Calculated properties

[r²SCAN+rVV10] Fr₂BrCl₇ (#139): electron effective mass = 0.94 mₑ
[r²SCAN] PdAg3Au4 (I4/mmm): minimum Ag–Au interatomic distance = 2.87 Å, minimum Pd–Au interatomic distance = 2.87 Å, distance between nearest silver atoms = 2.89 Å
[r²SCAN+rVV10] BaAs2S4 (P1): hole mass 9° off the (010) normal = 0.68 mₑ, effective mass of holes in a direction inclined at 11° to [101] = 1.1 mₑ, effective mass of holes in a direction inclined at 9° to [10−1] = 6.8 mₑ
[HSE] 3R-molybdenum disulphide (#160): theoretical band gap = 1.42 eV
[r²SCAN+U] NaAgCrCl₆ (#5): atomic volume = 24.1 A^3/atom
[r²SCAN+rVV10] C₁₂H₂₀N₂O₆ (#2): energy spacing of the two uppermost valence bands = 0.17 eV
[r²SCAN] CrNiRh₂ (#139): Drude plasma frequency = 5.28 eV, Fermi velocity v_F (rms) = 3.65 ×10⁵ m/s, electrical resistivity times electron MFP = 6.88 ×10⁻¹⁶ Ω m², minimum plasma energy ħω_p = 4.59 eV, largest principal plasma frequency = 5.59 eV, best-axis ρλ = 6.16 ×10⁻¹⁶ Ω m²
[r²SCAN+rVV10] FrCuAu₂S₂ (#12): electron effective mass = 0.34 mₑ
[r²SCAN] SrPd₉As₂ (#141): free-carrier plasma energy without interband screening = 3.06 eV, minimum principal-axis bare plasma energy ħω_p,min = 2.32 eV, plasmonic figure of merit −ε′/ε″ at 633 nm = 0.28, solar energy absorption of an opaque layer = 36 %, fraction of daylight transmitted by a 10-nm-thick film = 22 %, spectral width of the hyperbolic regime = 0.00 eV
[HSE] C20H24CdCl2N4O10 (P-1): theoretical band gap = 2.74 eV
[r²SCAN+rVV10] La₈CN₃ (#12): elastic tensor component C46 = 2.6 GPa
[r²SCAN] Mg₈Ir₂Pt (#71): ρλ product along the least favorable axis = 18.5 ×10⁻¹⁶ Ω m²
[r²SCAN] Sc₅Ti (#65): Sc 3d partial density of states at the Fermi level per eV per Sc atom = 0.78, Ti 3d partial density of states at the Fermi level per eV per Ti atom = 0.74
[r²SCAN] BaPt5Ge3 (Cmcm): imaginary part of the interband dielectric function at 3 eV = 12, imaginary part of the interband dielectric function at 5 eV = 7.4
[r²SCAN] Ta₃Mn₂Rh (#123): λ_dip (reflectance) = 730 nm, minimum reflectance of the dip = 53 %
[r²SCAN] BaRu₂Ga₂B (#123): ρλ product along the least favorable axis = 17.1 ×10⁻¹⁶ Ω m²
[r²SCAN] Sr₃LaPt₈ (#160): elastic tensor component C11 = 213 GPa, elastic tensor component C12 = 99.9 GPa, elastic tensor component C13 = 93.2 GPa, elastic tensor component C33 = 222 GPa, elastic tensor component C44 = 49.3 GPa, elastic tensor component C14 = -9.8 GPa
[r²SCAN] Y₃ZnSi₂ (#62): average volume of yttrium atoms by Bader partitioning = 17.6 Å3, average volume of zinc atoms by Bader partitioning = 20.8 Å3, average volume of silicon atoms by Bader partitioning = 31.3 Å3
[r²SCAN] ZrTi₅Zn₆ (#71): ⟨q_Bader⟩(Zr) = 1.08 e, ⟨q_Bader⟩(Ti) = 1.08 e, ⟨q_Bader⟩(Zn) = -1.08 e
[r²SCAN] RuIr2Zn (P4/mmm) (remark: metallic, and in good metals electrons carry most of the heat): bulk-to-shear modulus ratio = 1.89, longitudinal acoustic velocity = 5.31 km/s, transverse sound velocity = 2.96 km/s, average sound speed v_avg = 3.29 km/s, Debye temperature (Θ_D) = 408 K, minimum lattice thermal conductivity = 1.1 W/m·K
[r²SCAN] Sc₅AsSe₄ (#71): K_0 = 88 GPa
[r²SCAN+rVV10] Ba₈Sb₅Cl (#82): electron mass m* in the basal (ab) plane = 1.2 mₑ, electron effective mass along the c axis = 0.29 mₑ
[r²SCAN] Ta₅GaGe₂ (#140): imaginary part of the interband dielectric function at 3 eV = 15, imaginary part of the interband dielectric function at 5 eV = 12
[r²SCAN+U+rVV10] In₂CrSnBr₆ (#2): atomic volume = 31.2 A^3/atom
[r²SCAN] Ba₂Pd₅As₄ (#69): number of electrons in occupied 4p states per As atom = 3.8, centre of gravity of the occupied As 4p states with respect to the Fermi energy = -3.53 eV
[r²SCAN+rVV10] Am₂OI₃ (#12): theoretical band gap in the presence of spin-orbit coupling = 0.00 eV
[r²SCAN] SrRhZn₂Ga (#123): main component V_zz of the EFG tensor at Sr = -0.03 ×10²¹ V/m², main component V_zz of the EFG tensor at Rh = 0.42 ×10²¹ V/m², EFG asymmetry (Rh) = 0.00, main component V_zz of the EFG tensor at Zn = -13.7 ×10²¹ V/m², EFG asymmetry (Zn) = 0.07, magnitude of e²qQ/h at the Zn site = 40.4 MHz
[r²SCAN] Th6Mn23-type Lu₆Fe₂₃ (#225): density of electronic states at ε_F = 0.33 per eV per atom
[r²SCAN] Zr₃Co₂Ir (#65): main component V_zz of the EFG tensor at Co = -0.75 ×10²¹ V/m², EFG asymmetry (Co) = 0.14, magnitude of e²qQ/h at the Co site = 7.57 MHz, highest Co NQR frequency = 1.62 MHz
[r²SCAN+rVV10] Ag₂ZnSiTe₄ (#121): electron DOS mass m_de = 0.11 mₑ, CB effective density of states at 300 K = 8.9e+17 cm⁻³, spacing of the two lowest CBs = 1.11 eV, hole effective mass m_p* = 0.48 mₑ, m_dh* = 1.1 mₑ, effective density of states at the valence band edge at 300 K = 3.1e+19 cm⁻³
[r²SCAN] LiEuSiO₄ (#14): ΔE_hull = 5 meV atom⁻¹, E_coh per atom = 5.83 eV per atom, theoretical density = 4.81 g/cc
[r²SCAN] NbPdPt₂ (#59): imaginary part of the interband dielectric function at 0.5 eV = 37, imaginary part of the interband dielectric function at 0.75 eV = 25, imaginary part of the interband dielectric function at 1 eV = 29, imaginary part of the interband dielectric function at 1.25 eV = 32, imaginary part of the interband dielectric function at 1.5 eV = 29, imaginary part of the interband dielectric function at 2 eV = 30